1. baddeleyite-type hafnium dioxide, pair made of a S dopant on an O site and Cu in an interstitial position, charge 0, spin 1/2, on the O site with 3 Hf at a mean 2.08 Å, about C1 symmetry, nucleus: S with 1 Cu at 2.20 Å and 3 Hf at 2.42 to 2.54 Å, part of the defect, 2.2 Å from the atom with the most spin: r2SCAN on HSE06 geometries (remark: this charge is never the stable one) CQ(³³S) -11.6 MHz, spin density integrated over the atom's Voronoi cell 0.008 electrons